DFT results

formula	symmetry	system	method	remark	result
La₃TlC	Pm3̄m	r²SCAN geometry	LAK	-	average carrier speed at the Fermi level 3.15 ×10⁵ m/s
CH3CHOH adsorbed on Ru(0001)	-	-	rev-vdW-DF2	-	O–H bond length in the adsorbate 0.98 angstrom
bare TiN(100)	-	bis(cyclopentadienyl)ruthenium adsorbed on a full inhibitor layer of butanethiol (bound by BuSH → C4H9S* + ½ H2; 5.6 per nm²), 1.78 nm² cell	r²SCAN+rVV10	the reference layer relaxed to a lower form	closest Ru···H contact, Ru of the molecule to H of an inhibitor 3.16 angstrom; z(Ru, precursor) − z(top heavy atom, undisturbed layer) 3.6 angstrom; adsorbate net charge from Bader analysis 0.01 e
amorphous In-Ga-Zn-O (In:Ga:Zn = 3:1:2)	-	O atom (bonded to 1 In, 1 Ga and 1 Zn; 2.77 Å from the defect) at interstitial H (charge +1; as a hydroxyl; nearest metals In at 2.5 Å, Zn at 2.5 Å, Zn at 2.5 Å, Ga at 2.7 Å and Ga at 3.0 Å)	LAK on r²SCAN geometries	such values missed their lab check; a learned potential made the glass	C_Q (e²qQ/h) of ¹⁷O 6.04 MHz
ionizing collision of an electron with a free HO₂ molecule producing O₂ + H⁺ + 2e	-	parent molecule: hydroperoxyl radical	PBE0-D3(BJ)//ωB97X-D3(BJ)	not checked against measurements	thermodynamic threshold energy at 0 K 15.56 eV
low-density non-crystalline InGaZnO₄ (mass density 4.75 g/cm³)	-	O atom (bonded to 2 In and 1 Zn at 1.91 to 2.19 Å), non-defective cell, melt-quench realization 6	r²SCAN with semicore states	such values missed their lab check; a learned potential made the glass	C_Q (e²qQ/h) of ¹⁷O 4.12 MHz
SiMeCl3 adsorbed on hydroxylated α-Al2O3(0001), with 15.3 bridging OH per nm²	-	coverage 0.73 × 10¹⁴ cm⁻², molecular state	r²SCAN+rVV10	-	smallest H-acceptor separation among surface-donated O-H···Cl hydrogen bonds 2.58 angstrom; largest change in Si–Cl bond distance upon adsorption 0.011 angstrom; largest change in Si–C bond distance upon adsorption -0.008 angstrom; largest change in C–H bond distance upon adsorption 0.002 angstrom
interstitial vanadium inside the layer in free-standing monolayer 2H-MoTe2	-	-	dielectric-dependent range-separated hybrid r²SCAN	the defect holds the carrier little better than the perfect sheet does; such values missed their lab check	acceptor ionization energy (0/-) 1.69 eV; charge-state transition level (0/-) under the CBM 0.22 eV; (0/-1) charge transition level relative to the vacuum level -3.71 eV; charge-state transition level (-/2-) referenced to the VBM 2.18 eV; charge-state transition level (-/2-) under the CBM -0.27 eV; (-1/-2) charge transition level relative to the vacuum level -3.22 eV
Ruddlesden-Popper form of Sr₃Hf₂O₇	-	(001)-oriented single-domain C2/c film, misfit strain um = -2%, parent RP axes ordered a ≤ b, 0 K, fixed-strain boundary conditions	DFT-PBEsol	not checked against measurements	large-signal εr (E ⊥ film plane, ±1 MV/cm) 17.7; through-thickness polarization induced by a 1 MV/cm field 1.48 μC/cm²; stored energy density U (E = 1 MV/cm, out of plane) 0.74 J/cm³
stepped Si(001)-(2×1) with rebonded SB steps, H-terminated except at the reaction site	-	reaction GeH3SiH3(g) → GeH2SiH3* + H* (dissociative adsorption) at two neighbouring rebonded atoms at a step's foot (bare Si and bare Si), 4.73 nm² surface cell	transition-state theory on r²SCAN+rVV10	this method missed its lab check on barriers	log10 of the reaction rate per free site in s⁻¹ from the gas at 1 Torr and 400 °C 3.9; log10 of the reaction rate per free site in s⁻¹ from the gas at 1 Torr and 600 °C 3.3; log10 of the reaction rate per free site in s⁻¹ from the gas at 1 Torr and 800 °C 3.0; log10 of the reaction rate per free site in s⁻¹ from the gas at 1 Torr and 1000 °C 2.8
B at the Σ9 symmetric tilt GB in bcc W with boundary plane (114) and tilt axis [11̄0]	-	interstitial segregant, 2.35 atoms/nm² of boundary	LAK + Landauer transport	the same calculation in r2SCAN missed its lab check on pure metals' clean boundaries; may not be converged	excess specific resistance relative to the clean boundary -0.14 fΩ m²; specific resistance 1.40 fΩ m²; mean electron reflection probability 51.8 %; Landauer conductance per unit area 0.3694 ×10¹⁵ S/m²
hydrogen interstitial defect in amorphous In-Ga-Zn oxide of metal composition In:Ga:Zn = 3:2:1	-	charge: -1, species: hydroxyl, metal neighbors of O: Ga 1.94 Å, Zn 2.08 Å, In 2.36 Å, H to next O: 1.52 Å	DFT-r2SCAN	a learned potential made the glass; this method's wavenumbers just missed their lab check	ν_O-H (harmonic) 2652 1/cm; d_O-H 1.019 angstrom; QB(H) 0.63 e